the reaction CHCHCHCCHCH* → CHCHCHC* + C2H2* on Ru(10-11) by RPBE//rev-vdW-DF2 (remark: not checked against measurements) => energy change of the surface reaction, each species adsorbed on its own -0.66 eV
the reaction MoCl3* → MoCl2* + Cl* on Si-terminated tetragonal MoSi2(112) by RPBE//rev-vdW-DF2 (remark: this method puts whole depositions too far uphill) => energy change of the surface reaction, each species adsorbed on its own -0.63 eV